First-principles data

SbAsP2Se6 (Cm), no spin by vdW-DF-cx → calculated least direct gap 0.29 eV